{"formula": "Pd4NiAl5(110) surface", "sg": "P4/mmm, No. 123", "case": "thickness t = 8.5 Å", "xc": "SevenNet-0 (machine-learned potential)", "surface formation energy [J m-2]": 1.1}
{"formula": "Cs2PdS2(010) surface", "sg": "Immm, No. 71", "case": "thickness t = 18.4 Å", "xc": "GGA-PBEsol", "surface formation energy [J m-2]": 0.5}
{"formula": "Hf3ZrC2Sn2(11-20) surface", "sg": "P3m1, No. 156", "case": "thickness t = 5.0 Å", "xc": "HSE", "remark": "doubtful: it includes the strain energy of another functional's geometry", "surface formation energy [J m-2]": 2.2}
{"formula": "Ta2Mo(11-20) surface", "sg": "P-3m1, No. 164", "case": "thickness t = 9.1 Å", "xc": "GGA-PBEsol", "surface formation energy [J m-2]": 2.8}